Task: estimate the r²SCAN result for the Al6Ta(001) surface (I4/mmm, #139) (14.3 Å film).
Answer: N(E) within ~0.2 eV of EF 0.563 states/eV per atom

Task: estimate the r²SCAN result for Ti5In2Sb (I4/mmm).
Answer: N(E) within ~0.2 eV of EF 0.804 states/eV per atom

Q: What does r²SCAN give for a V_Al^{0} center (next to 10 Al and 2 Au) in Al7Au (Fm-3m, #225) (64-atom cell, Au-rich) (remark: doubtful)?
A: The E_form is 0.50 eV.

Q: What does r²SCAN give for the V2MgSe4(010) surface (C2/m, #12) (8.5 Å film)?
A: The calculated energy gap is 0.00 eV.